1. H⁻ formation via the gas-phase ion-pair process CrH + e → H⁻ + Cr⁺ + e: ωB97M-V//ωB97X-D3(BJ) (remark: not checked against measurements) thermochemical onset at 0 K 8.26 eV
2. electron-induced dipolar dissociation of gaseous SiHFI2 into I⁻ and SiHFI⁺: ωB97M-V//ωB97X-D3(BJ) (remark: not checked against measurements) thermochemical onset at 0 K 7.87 eV
3. electron-induced dipolar dissociation of gaseous WF5(OH) into F⁻ and WF4(OH)⁺: PBE0-D3(BJ)//ωB97X-D3(BJ) (remark: not checked against measurements) thermochemical onset at 0 K 9.95 eV
4. the gas-phase dissociative electron attachment e⁻ + ZnMe(iBu) → ZnMe + iBu⁻: ωB97M-V//ωB97X-D3(BJ) (remark: not checked against measurements) thermochemical onset at 0 K 2.94 eV
5. the gas-phase dissociative electron attachment e⁻ + ScCl2(OMe) → ScCl(OMe) + Cl⁻: CCSD(T)//ωB97X-D3(BJ) (remark: not checked against measurements) thermochemical onset at 0 K 1.79 eV
6. gas-phase EI fragmentation pathway FSO3H + e⁻ → HOSFO + O⁺ + 2e⁻, parent molecule: fluorosulfonic acid: CCSD(T)//ωB97X-D3(BJ) (remark: not checked against measurements) thermochemical onset at 0 K 17.83 eV
7. gas-phase ion-pair formation e⁻ + MeCN → CN⁻ + CH3⁺ + e⁻, parent molecule: acetonitrile: B2GP-PLYP-D3(BJ)//ωB97X-D3(BJ) (remark: not checked against measurements) thermochemical onset at 0 K 11.16 eV
8. gas-phase dissociative electron attachment e⁻ + AsH2(SMe) → AsH(SMe) + H⁻: B2GP-PLYP-D3(BJ)//ωB97X-D3(BJ) (remark: not checked against measurements) thermochemical onset at 0 K 2.24 eV
9. the gas-phase dissociative electron attachment e⁻ + BrF2 → BrF⁻ + F: CCSD(T)//ωB97X-D3(BJ) (remark: not checked against measurements) thermochemical onset at 0 K -1.04 eV
10. gas-phase dissociative electron attachment e⁻ + PH(NHMe)2 → P(NHMe)2 + H⁻: CCSD(T)//ωB97X-D3(BJ) (remark: not checked against measurements) thermochemical onset at 0 K 2.58 eV
11. the gas-phase dissociative ionization e⁻ + iPr → CMe2⁺ + H + 2 e⁻, parent molecule: isopropyl radical: CCSD(T)//ωB97X-D3(BJ) (remark: not checked against measurements) thermochemical onset at 0 K 12.04 eV
12. gas-phase dissociative ionization e⁻ + VO(OMe)2 → V(OMe)2⁺ + O + 2 e⁻: ωB97M-V//ωB97X-D3(BJ) (remark: not checked against measurements; unsure, as CCSD(T) disagrees) thermochemical onset at 0 K 12.82 eV